Calculated properties

| formula | symmetry | functional | remark | ΔHf [eV/atom] |
|---|---|---|---|---|
| MgZr2Rh | P4mm | HSE | doubtful: it includes the strain energy of another functional's geometry | -0.51 |
| SrCaSn6 | R-3m | GGA-PBEsol | - | -0.45 |
| hexagonal Zr6PdSe2 | P-62m | TM | doubtful: it includes the strain energy of another functional's geometry | -0.79 |
| monoclinic Hf2TiSiGe | Cm | MACE-MPA-0 (machine-learned potential) | - | -0.64 |
| monoclinic Ga4Al2AsSb5 | C2 | HSE | - | -0.29 |
| NbFe2In | Fm-3m | PET-OMat-S (machine-learned potential) | - | 0.04 |
| tetragonal Rh3NiZn4 | P4/mmm | r²SCAN | - | -0.40 |
| tetragonal MgVRu2 | P4/mmm | r2SCAN+rVV10 | doubtful: it includes the strain energy of another functional's geometry | -0.25 |
| orthorhombic Ta3Mo3Si8 | Amm2 | LDA | doubtful: it includes the strain energy of another functional's geometry | -0.46 |
| monoclinic NbVAs2Te2 | C2/c | r²SCAN | - | -0.45 |
| monoclinic Cs2K2Zn4SbP3 | Cm | GGA-PBEsol | - | -0.38 |
| Ni3CN | Cmcm | BEEF-vdW | - | 0.48 |
| trigonal Cs3F2Cl | P-3m1 | PET-MAD-S 1.6 (machine-learned potential) | - | -2.65 |
| orthorhombic La3GeS2 | Immm | rMS-RPBEl | doubtful: it includes the strain energy of another functional's geometry | -1.76 |
| rhombohedral Zr2Al2Si2C5 | R-3m | r2SCAN+SOC | doubtful: it includes the strain energy of another functional's geometry | -0.44 |
| monoclinic BaSr4Ca8 | C2/m | GGA-PBEsol | - | 0.02 |
| LaPtAs | I41md | TM | doubtful: it includes the strain energy of another functional's geometry | -1.28 |
| rhombohedral BaAgZn2 | R3m | LDA | doubtful: it includes the strain energy of another functional's geometry | -0.17 |
| Ti12Al3CdP2 | P-6 | GGA-PBEsol | - | -0.52 |
| monoclinic TaNb3P4 | Cm | RPA@r2SCAN | - | -0.76 |
| monoclinic Be2ZnCdSi4P8 | C2 | PET-OMat-S (machine-learned potential) | - | -0.23 |
| orthorhombic WSO2 | Cmmm | r²SCAN | - | -1.30 |
| monoclinic Ca2Ni3O8 | C2/m | r²SCAN | - | -1.71 |
| monoclinic ZrTi4Ir | C2/m | GGA-PBEsol | - | -0.36 |
| orthorhombic Ca6Cu2PdAu3 | Cmmm | SCAN | doubtful: it includes the strain energy of another functional's geometry | -0.61 |
| monoclinic NbNi2Te2Se | P2_1/m | HSE06+D3(BJ) | doubtful: it includes the strain energy of another functional's geometry | -0.49 |
| orthorhombic W2NiB2 | Immm | MACE-MPA-0 (machine-learned potential) | - | -0.44 |
| monoclinic NaLiV2Se3S | C2/m | HSE | - | -1.05 |
| tetragonal Fr2MgF4 | I4/mmm | GGA-PBEsol | - | -3.02 |
| orthorhombic ScNiP | Pnma | AM05 | doubtful: it includes the strain energy of another functional's geometry | -1.29 |
| Nb4NiPt3 | Fmm2 | GGA-PBEsol | - | -0.53 |
| tetragonal Nb4Mn5Al | P4/mmm | BEEF-vdW | doubtful: it includes the strain energy of another functional's geometry | -0.15 |